Computed values

Formula, Symmetry, Case, Method, Remark, Result
Ba2MgAu(11-20) slab, R3m, 4.7 Å thin film, PET-OMat-S (machine-learned potential), -, surface energy 0.32 J/m2
LiAgSO4, I-4, "Mn_Ag defect, site fraction 1/5", HSE06 hybrid DFT, "doubtful: the moment doesn't fit the electron count, so bands are partly filled on this k-mesh", calculated widest gap near the Fermi level 4.450 eV; calculated gap between filled and empty levels 0.000 eV; net spin moment of the cell 4.75 μB; largest spin moment on one atom 4.571 μB
TiNbWO8, Amm2, -, HSE06 hybrid DFT, doubtful: the cell isn't fully relaxed, density of states within about 0.4 eV of the Fermi level 0.004 states/eV per atom; largest spin moment on one atom 0.712 μB
zirconium monosulfide(100) slab, P4/nmm, 8.9 Å thin film, DFT (PBEsol), -, surface energy 1.35 J/m2